Simulation summary

SnMo2O8 (P-3m1) / r2SCAN meta-GGA / average volume per atom: 16.2 Å³/atom
Ba2Cd3O5 (C2/m) / r2SCAN meta-GGA (remark: no self-trapped carrier was found) / EST (electron): 0.00 eV
PdSbO4 (Cmmm) / r2SCAN meta-GGA / average volume per atom: 11.6 Å³/atom
Na2Li9Ti19WB48 (P6mm) / r2SCAN meta-GGA / heat of formation: -0.87 eV/atom
V13O33 (Cm) / r2SCAN+U (remark: the magnetic order is undecided) / magnetic moment per atom: 0.02 μ_B/atom
Hf2Si2SbTe (P4/nmm) / r2SCAN+rVV10 / heat of formation: -0.69 eV/atom
LaYO2(CN2) (P2_1/m), (111) facet / band alignment in G0W0 (on r2SCAN's bands) / ionisation potential of the most stable crystal face from one-shot GW: 6.75 eV / electron affinity χ of the lowest-energy surface from G_0W_0: 1.06 eV
GaCl2F (Immm) / r2SCAN+rVV10 / heat of formation: -1.88 eV/atom
Sr6Pb2O (Fm-3m) / r2SCAN meta-GGA / mass density: 5.34 g/cm³ / decomposition energy (negative if stable): 70 meV atom⁻¹ / E_coh: 3.23 eV/atom
Zn8AuSb16F63 (Cm) / rev-vdW-DF2 / average volume per atom: 14.9 Å³/atom
SrRuO4 (P-6) / r2SCAN meta-GGA / magnetic moment per atom: 0.00 μ_B/atom
Mn2Co4AlSb (I41/amd) / r2SCAN meta-GGA / heat of formation: -0.28 eV/atom
CsSbSe3 (Immm) / r2SCAN+rVV10 / magnetic moment per atom: 0.00 μ_B/atom
Al2V4O13 (C2/m) / r2SCAN meta-GGA / bulk elastic modulus: 104 GPa
Ag2Ga2Te3S (C2) / r2SCAN+rVV10 / mass density: 5.79 g/cm³ / decomposition energy (negative if stable): 20 meV atom⁻¹ / E_coh: 3.24 eV/atom
Mo3(P2O7)2 (P-1) / r2SCAN meta-GGA / magnetic moment per atom: 0.00 μ_B/atom